In the lab, unstrained BaTiO3 (phase not stated) shows an electron mass of 10 m_e (smallest effective mass, slightly oxygen-deficient). DFT-LDA predicts that orthorhombic BaTiO₃ (+4.5% uniaxial strain along [100], other dimensions held) has a CBM effective mass of 1.00 m0.
DFT (PBEsol) predicts that tetragonal YSc₂AlN₄ (space group I4/mmm) (remark: doubtful: the gap is so narrow that the bands may be inverted) has a CBM effective mass of 0.22 m0.
BLYP predicts that monoclinic Ba₂Bi₂O₅ (space group P2₁/c) (-2.4% biaxial strain in the (001) plane) has a CBM effective mass of 0.63 m0.
MS2 predicts that monoclinic HfZr₂SiO₈ (space group C2/m) (-2% uniaxial strain along [100]) has a CBM effective mass of 0.69 m0.
r2SCAN meta-GGA gives SnSi4Ge5 (space group I-4) (remark: doubtful) a CBM effective mass of 0.26 m0.
GLLB-SC gives Cs2PbSe3 (space group C2/m) (at 6 GPa) a CBM effective mass of 0.51 m0.
DFT (PBE) gives rhombohedral PbSnSeTe (space group R3m) (remark: doubtful: the gap is so narrow that the bands may be inverted) a CBM effective mass of 0.11 m0.
DFT (PBE) predicts that monoclinic NaLiTaNbO₆ (space group C2) (-1.5% uniaxial strain along [001]) (remark: doubtful) has a CBM effective mass of 3.07 m0.
r2SCAN meta-GGA predicts that SnSi5C6 (space group Cm) (+2.4% biaxial strain in the (001) plane) has a CBM effective mass of 0.42 m0.
DFT (PBE) gives rhombohedral LiTaN₂ (space group R3̄m) a CBM effective mass of 0.68 m0.
r2SCAN+D3(BJ) predicts that rhombohedral GaBP₂ (space group R3m) (+1.6% biaxial strain in the (0001) plane, other dimensions held) has a CBM effective mass of 0.33 m0.
rSCAN gives orthorhombic BaPbZr₂O₆ (space group Pmm2) (-1.5% biaxial strain in the (001) plane) a CBM effective mass of 0.67 m0.
AM05 predicts that orthorhombic Ba₂ZrTiO₆ (space group Pmm2) (-2.25% biaxial strain in the (001) plane, other dimensions held) has a CBM effective mass of 0.66 m0.
r2SCAN+rVV10 gives trigonal InScN₂ (space group P3m1) a CBM effective mass of 0.60 m0.
In the lab, SiO2 (amorphous) shows an electron mass of 0.5 m_e (film, tunnelling effective mass, thermally grown thin oxide, Fowler-Nordheim tunnelling). DFT-LDA predicts that SiO2 (space group P6222) has a CBM effective mass of 0.53 m0.
MS2 gives monoclinic Ge₄SSe₂Te (space group Pm) a CBM effective mass of 0.26 m0.
r2SCAN+rVV10 predicts that rock salt CsF (space group Fm3̄m) (at 1 GPa) has a CBM effective mass of 0.57 m0.
DFT (PBE) predicts that tetragonal Sr₂TiSnO₆ (space group P4/mmm) (remark: doubtful) has a CBM effective mass of 0.68 m0.
DFT (PBEsol) predicts that trigonal W₃MoS₄Se₄ (space group P3m1) has a CBM effective mass of 0.53 m0.
DFT (PBE) gives WGeO4 (space group Pnna) (+1% biaxial strain in the (010) plane) a CBM effective mass of 1.88 m0.
DFT (PBEsol) predicts that orthorhombic Zr₂PdPtGeSi (space group Pmm2) has a CBM effective mass of 0.81 m0.
r2SCAN meta-GGA gives PbGe3S4 (space group Pm) (on the lattice of PbGe3Se4) a CBM effective mass of 0.40 m0.
DFT (PBEsol) predicts that B3Nb3N8 (space group P-6) has a CBM effective mass of 1.03 m0.
DFT (PBEsol) gives orthorhombic SnGe₂N₄ (space group Imma) (-1% biaxial strain in the (001) plane) a CBM effective mass of 0.16 m0.
r2SCAN+rVV10 gives orthorhombic SnGeSi₂O₈ (space group Immm) a CBM effective mass of 0.33 m0.
DFT-LDA predicts that triclinic Zr₂HfTiO₈ (space group P1) (+1% biaxial strain in the (100) plane, other dimensions held) (remark: doubtful) has a CBM effective mass of 2.44 m0.
r2SCAN meta-GGA gives SnSi3O8 (space group Cmmm) a CBM effective mass of 0.37 m0.
DFT-LDA predicts that monoclinic ScIn₂AlO₆ (space group Cm) (+1% biaxial strain in the (010) plane) has a CBM effective mass of 0.32 m0.
DFT (PBEsol) predicts that trigonal YScGa₂O₆ (space group P3̄m1) (-3% biaxial strain in the (10-10) plane) has a CBM effective mass of 0.37 m0.
GLLB-SC predicts that orthorhombic YAgSTe (space group Pmm2) (+2% biaxial strain in the (001) plane) has a CBM effective mass of 0.48 m0.
DFT (PBEsol) predicts that an ultrathin sheet of WMoSe₄ (+0.75% uniaxial strain along a shortest lattice vector) (remark: doubtful) has a CBM effective mass of 0.47 m0.
DFT-LDA gives orthorhombic Ba₂InSbSe₅ (space group Cmc2₁) a CBM effective mass of 0.19 m0.